compound	system	functional	remark	result
amorphous SiO2 with one OH group to six Si (modelled as Si36O75H6)	reaction Si-OH + CH3OH → Si-OCH3 + H2O of one molecule with one Si-OH bond, at one 1.61 Å bond picked as typical, with the attacked Si bonded to 4 O, and the leaving O to 1 H and 1 Si at an angle of 123° to the bond, at the transition state	r2SCAN+rVV10	the glass is a bond-switching model	imaginary frequency ν‡ with the rest of the glass network frozen 829 1/cm; distance of the departing oxygen atom from the attacked silicon atom 1.91 Å; distance of the molecule's oxygen atom from the attacked silicon atom 1.75 Å; separation of the migrating hydrogen from the molecule-derived oxygen 1.11 Å; distance between the leaving O and the transferred H 1.36 Å
vitreous Nb2O5	reaction Nb-O + HF → Nb-F + H-O of one molecule with one Nb-O bond, transition state for attack on a representative 1.83 Å Nb–O bond, attacked Nb coordinated by 5 O, leaving O by 2 Nb at 136° to that bond	r2SCAN+rVV10	a learned potential made the glass; other bonds change too; the attacked bond doesn't fully break; a higher saddle may lie on the way	imaginary frequency ν‡ with the rest of the glass network frozen 1206 1/cm; distance of the departing oxygen atom from the attacked niobium atom 2.02 Å; distance of the molecule's fluorine atom from the attacked niobium atom 2.20 Å; separation of the migrating hydrogen from the molecule-derived fluorine 2.37 Å; distance between the leaving O and the transferred H 1.31 Å